Simulation summary

HfZr₂NbN (hafnium zirconium niobium nitride) (No. 123) by r²SCAN → bare intraband plasma frequency ħω_p 4.65 eV, minimum Drude plasma frequency over polarization directions 4.59 eV, lowest plasmon frequency 12.92 eV, −ε′/ε″ (633 nm) 0.13, α_s (opaque sample) 41 %, visible transmittance T_vis at a film thickness of 10 nm 24 %
Hf-Rh-Zn compound Hf₂RhZn (No. 123) by r²SCAN → NN Hf–Rh separation 2.81 angstrom, NN Hf–Zn separation 2.85 angstrom